First-principles data

Within r2SCAN, fluorite CoSi$_2$ Σ5 (310)[001] symmetric tilt grain boundary with Mn replacing Si (1.12 solute atoms per nm²) (remark: not checked against measurements; a lower structure may exist) is found to have a segregation energy at the most favourable site relative to the corresponding bulk CoSi$_2$ site, negative if bound of -0.99 eV.